Computed values

Q: What does HSE06+D3(BJ) give for the Ni$_{\mathrm{V}}$ defect (4-fold site) in beta-divanadium pentoxide (P2$_1$/m) (substitution level 1/8)?
A: The calculated widest gap near the Fermi level is 2.475 eV, the calculated gap between filled and empty levels is 2.475 eV, the net spin moment of the cell is 1 μB and the largest spin moment on one atom is 0.810 μB.
In the lab, V2O5 (phase not stated) shows an optical gap of 2.2 eV (undoped).